AgPd2(PO4)2 [Fddd], 300 K by r2SCAN => median speed (heat carriers along the best direction) 2.2 km/s, median lifetime (heat carriers along the best direction) 15 ps
VMoO5 [Cm], 300 K by r2SCAN+U => median speed (heat carriers along the best direction) 3.5 km/s, median lifetime (heat carriers along the best direction) 6.3 ps
MoPt2-type WPt2, 300 K by r2SCAN => median speed (heat carriers along the worst direction) 1.6 km/s, median lifetime (heat carriers along the worst direction) 15 ps
NaScP2S6 [Fdd2], 300 K by r2SCAN => median speed (heat carriers along the worst direction) 1.3 km/s, median lifetime (heat carriers along the worst direction) 7.2 ps
ScInS3 [P21/m], at 300 K by r2SCAN+rVV10 => median speed (heat carriers along the best direction) 1.8 km/s, median lifetime (heat carriers along the best direction) 5.4 ps
hexagonal ZnIn2S4 [P-3m1], 300 K by r2SCAN+rVV10 => median speed (heat carriers along the best direction) 1.8 km/s, median lifetime (heat carriers along the best direction) 13 ps
RhTeCl [C2/m], at 300 K by r2SCAN+rVV10 => median speed (heat carriers along the worst direction) 0.75 km/s, median lifetime (heat carriers along the worst direction) 30 ps
Rb2Zr3OF12 [R-3m], 300 K by r2SCAN => median speed (heat carriers along the best direction) 1.6 km/s, median lifetime (heat carriers along the best direction) 4.0 ps
Cs2MnSe2 [Ibam], 300 K by r2SCAN+rVV10 => median speed (heat carriers along the worst direction) 0.95 km/s, median lifetime (heat carriers along the worst direction) 4.1 ps
Yb(OH)2Cl [P2_1/m], 300 K by r2SCAN+rVV10 => median speed (heat carriers along the worst direction) 1.7 km/s, median lifetime (heat carriers along the worst direction) 20 ps
Ca3CoScO6 [R-3c], 300 K by r2SCAN+U => median speed (heat carriers along the worst direction) 3.1 km/s, median lifetime (heat carriers along the worst direction) 5.5 ps
P2S7 [P-1], 300 K by r2SCAN+rVV10 => median speed (heat carriers along the worst direction) 1.2 km/s, median lifetime (heat carriers along the worst direction) 7.2 ps
MnCr2F8 [I-42m], 300 K by r2SCAN+U => median speed (heat carriers along the best direction) 2.2 km/s, median lifetime (heat carriers along the best direction) 3.5 ps
CoMn2Ti2S8 [C2/m], 300 K by r2SCAN => median speed (heat carriers along the best direction) 2.4 km/s, median lifetime (heat carriers along the best direction) 4.4 ps
Sr2BiAlSe5 [Cmc2_1], 300 K by r2SCAN+rVV10 => median speed (heat carriers along the worst direction) 1.4 km/s, median lifetime (heat carriers along the worst direction) 17 ps
W2O3(PO4)2 [Pnma], 600 K by r2SCAN => median speed (heat carriers along the best direction) 1.9 km/s, median lifetime (heat carriers along the best direction) 1.1 ps
SrTiSi2O7 [Cmcm], at 300 K by r2SCAN => median speed (heat carriers along the best direction) 2.9 km/s, median lifetime (heat carriers along the best direction) 1.9 ps
ZrGeSe3S [Cmc2_1], 300 K by r2SCAN+rVV10 => median speed (heat carriers along the best direction) 2.0 km/s, median lifetime (heat carriers along the best direction) 20 ps
CsEuSiS4 [P2_12_12_1], 300 K by r2SCAN+rVV10 => median speed (heat carriers along the worst direction) 1.2 km/s, median lifetime (heat carriers along the worst direction) 16 ps
ZnCo4O8 [C2/m], 300 K by r2SCAN+U => median speed (heat carriers along the worst direction) 3.0 km/s, median lifetime (heat carriers along the worst direction) 9.0 ps
Ca5Ir3O12 [P-62m], 300 K by r2SCAN => median speed (heat carriers along the best direction) 2.9 km/s, median lifetime (heat carriers along the best direction) 6.9 ps
LiBiPd2O4 [P4/nmm], 600 K by r2SCAN => median speed (heat carriers along the worst direction) 1.3 km/s, median lifetime (heat carriers along the worst direction) 31 ps
Cr3C2 [Pnma], at 300 K by r2SCAN => median speed (heat carriers along the worst direction) 3.8 km/s, median lifetime (heat carriers along the worst direction) 9.7 ps
SrMnSeO6 [P312], 600 K by r2SCAN+U => median speed (heat carriers along the worst direction) 2.2 km/s, median lifetime (heat carriers along the worst direction) 6.1 ps
SrCo4O8 [C2/m], 300 K by r2SCAN+U => median speed (heat carriers along the best direction) 3.6 km/s, median lifetime (heat carriers along the best direction) 6.1 ps
KCuZrS3 [Cmcm], 300 K by r2SCAN => median speed (heat carriers along the worst direction) 1.7 km/s, median lifetime (heat carriers along the worst direction) 12 ps
La3AsO3 [C2/m], 300 K by r2SCAN => median speed (heat carriers along the worst direction) 1.5 km/s, median lifetime (heat carriers along the worst direction) 9.0 ps
Pt2SnS6 [C2/m], 300 K by r2SCAN+rVV10 => median speed (heat carriers along the worst direction) 1.1 km/s, median lifetime (heat carriers along the worst direction) 80 ps
trigonal Se [P3121], at 300 K by r2SCAN+rVV10 => median speed (heat carriers along the best direction) 1.7 km/s, median lifetime (heat carriers along the best direction) 6.2 ps
NaSmTe2 [R-3m], 300 K by r2SCAN+rVV10 => median speed (heat carriers along the worst direction) 0.84 km/s, median lifetime (heat carriers along the worst direction) 12 ps
YPSe3S [P-1], 600 K by r2SCAN+rVV10 => median speed (heat carriers along the worst direction) 1.1 km/s, median lifetime (heat carriers along the worst direction) 14 ps
ZrSe3 [P2_1/m], 600 K by r2SCAN+rVV10 => median speed (heat carriers along the best direction) 2.0 km/s, median lifetime (heat carriers along the best direction) 6.1 ps